Task: estimate the r2SCAN+D3(BJ) result for WTa2S2Se4 (space group No. 8).
Answer: mean distance from the Ta site to its 6 nearest neighbours 2.538 Å

Task: estimate the r2SCAN result for Ca2HfTaSb4 (space group No. 10).
Answer: mean distance from the Ta site to its 6 nearest neighbours 2.860 Å